DFT results

* calcium zirconium sulfide (Pnma, orthorhombic): MACE-MPA-0 (machine-learned potential) formation energy -1.7 eV/atom
* V2Mo8Ge3Si3 (C2, monoclinic): DFT-r2SCAN formation energy -0.3 eV/atom
* CuSnO2 (P4mm, tetragonal), ultrathin sheet, layer number N = 1: DFT (LDA) formation energy -0.9 eV/atom
* D019 Ni3Sn: PET-OMat-S (machine-learned potential) formation energy -0.2 eV/atom [lab value: formation enthalpy -93.8 kJ/mol (LT, 298 K)]
* InGaBi2 (P-4m2): DFT-PBEsol formation energy 0.0 eV/atom
* HfZrGe2O8 (Pm, monoclinic): DFT-PBEsol (remark: doubtful: it includes the strain energy of another functional's geometry) formation energy -2.6 eV/atom
* 2H-tin disulfide: PET-OMAD-S (machine-learned potential) (remark: doubtful: it includes the strain energy of another functional's geometry) formation energy -0.4 eV/atom [lab value: formation enthalpy -167.4 kJ/mol (298 K)]
* Sn2PtS2Se4 (Cm, monoclinic): PET-OMat-S+D3(BJ) (machine-learned potential) formation energy -0.4 eV/atom